Calculated properties

V₂GaC MAX phase, (101̄0) biaxial strain, ε = +2.4% by DFT (r2SCAN) => unit cell dimension c 13.09 angstrom, ρ 6.252 g/cm3, ⟨d_NN⟩ 2.188 angstrom, shortest V nearest-neighbour distance 2.004 angstrom, maximum distance from V to its first-shell neighbors 2.034 angstrom, perpendicular strain ε_⊥ along the (101̄0) normal -1.301 % [experiment: unstrained V2GaC (MAX phase, P63/mmc): a = 2.93, c = 12.84 Å; unstrained V2GaC (P63/mmc): density 6.39 g/cm³ (theoretical density from lattice parameters)]
Ca₂ScAg₄Ge₃ (space group P4̄m2) by hybrid DFT (HSE06) (remark: without LO-TO splitting) => top zone-centre optical mode 215 cm⁻¹
IrAlF₆ (space group R3̄) by DFT-PBEsol => ρ 6.025 g/cm3, ⟨d_NN⟩ 1.840 angstrom, unit-cell edge length a 4.920 angstrom, unit cell dimension c 13.14 angstrom, mean bond length between the Al site and its 6 nearest neighbours 1.817 angstrom
InScB₂N₄ (space group I4̄2m) by MACE-MPA-0 (machine-learned potential) (remark: without LO-TO splitting) => top zone-centre optical mode 788 cm⁻¹
NaGaAs (space group C2/m) by DFT-PBEsol => mean atomic volume 21.7 Å3/atom
InAl₅P₂As₄ (space group P3m1), (0001) biaxial strain, ε = -1% by DFT (r2SCAN) => strong-absorption onset (α = 10 μm⁻¹) 3.038 eV, R(589 nm) 28.02 %, 589 nm refractive index 3.248, k at 589 nm 0.077, 193 nm refractive index 1.535, k at 193 nm 2.831
Ti₃Cu₂In₃ (space group P6̄2m) by DFT (r2SCAN) => N(E) within ~0.2 eV of E_F 0.595 states/eV per atom, spin polarisation near the Fermi level -61.06 %, maximum local spin moment 0.277 μB
BaCaRu2O6 (space group Pmn21), at 2.5 GPa by MACE-MPA-0 (machine-learned potential) => mean atomic volume 12.5 Å3/atom
CdSc₂S₄ (space group R3̄m) by PET-MAD-S 1.6+D3(BJ) (machine-learned potential) => mean atomic volume 20.8 Å3/atom
Cd3MnTe4 (space group R3m) by AM05 => mean atomic volume 33.8 Å3/atom
TiNi₂Ga (space group P4/mmm) by BEEF-vdW (remark: without LO-TO splitting) => top zone-centre optical mode 288 cm⁻¹
Y4AlS3 (space group I4/mmm) by DFT (LDA) => N(E) within ~0.2 eV of E_F 0.298 states/eV per atom
Rb₂KCu₃Bi₂ (space group R3̄m) by PBEsol+D3(BJ) (remark: doubtful: it includes the strain energy of another functional's geometry) => formation energy from the elements 0.03 eV/atom
Mn₃Al₄ (space group Immm) by DFT (r2SCAN) => N(E) within ~0.2 eV of E_F 0.400 states/eV per atom, spin polarisation near the Fermi level -30.44 %, maximum local spin moment 3.289 μB
ZrW₂C₃ (space group Immm) by PET-OMAD-S (machine-learned potential) => lowest optical-branch frequency at the BZ center (negative for an imaginary mode) 37.79 cm⁻¹
Sc₄Ge₂N (space group I4/mmm) by DFT-PBEsol => N(E) within ~0.2 eV of E_F 0.833 states/eV per atom
Ca2Fe2N3 (space group C2/m) by DFT (r2SCAN) => N(E) within ~0.2 eV of E_F 0.627 states/eV per atom
Sc₄Te₃S₄ (space group C2/m) by hybrid DFT (HSE06) => calculated minimum direct energy gap 1.626 eV
BaSrTl₄O₄ (space group P2/m) by hybrid DFT (HSE06) => calculated minimum direct energy gap 2.404 eV, hole effective mass m_h* harmonically averaged over directions 0.556 m_e
Zr₄NiGe (space group P4/mcc), at p = 6 GPa by DFT-PBEsol => R(589 nm) 58.22 %, 589 nm refractive index 2.836, k at 589 nm 3.527, 193 nm refractive index 1.557, k at 193 nm 2.376
Cs₂NaNF₆ (space group Fm3̄m) by DFT (LDA) => average electron effective mass 1.40 m_e
HfZrTi₂O₈ (space group Cm), (001) biaxial strain, ε = -1.6% by hybrid DFT (HSE06) => calculated electronic band gap 4.28 eV
Ti3Nb3Pt2 (space group Pmm2) by DFT-PBEsol => lowest optical-branch frequency at the BZ center (negative for an imaginary mode) 105.4 cm⁻¹
anti-NiAs-type NbN, uniaxial strain ε = +3% along [112̄0] by DFT-PBEsol => calculated electronic band gap 0.00 eV [experiment: unstrained NbN (phase not stated): band gap 0 eV (a metal, no gap)]
C2N2O (space group Pbca) by r2SCAN+D3(BJ) => hole effective mass m_h* harmonically averaged over directions 2.384 m_e
Cd2SnSiP4 (space group I-4) by DFT (r2SCAN) => calculated electronic band gap 1.59 eV
PdSnTeSe₃ (space group P2₁), uniaxial strain ε = -1% along [010] by DFT (r2SCAN) => mean atomic volume 26.6 Å3/atom
MgGaB₄ (space group P6/mmm) by RPA@r2SCAN => formation energy from the elements 0.08 eV/atom
SnZnSSe (space group P3m1), (0001) biaxial strain, ε = +3% by rev-vdW-DF2 (remark: doubtful: two programs disagree under rev-vdW-DF2) => energy relative to the unstrained structure 13.10 meV atom⁻¹
Pd₈TeSe (space group C2), (001) biaxial strain, ε = +2% by PET-MAD-S 1.6 (machine-learned potential) => energy relative to the unstrained structure 3.851 meV atom⁻¹, average in-plane normal stress (+ tensile, − compressive) 1.714 GPa
BaCoNi₃O₈ (space group R3̄m) by DFT-PBEsol => bulk modulus K 97 GPa
MgCd₂HgS₄ (space group I4̄2m) by DFT (LDA) => hole effective mass m_h* harmonically averaged over directions 0.311 m_e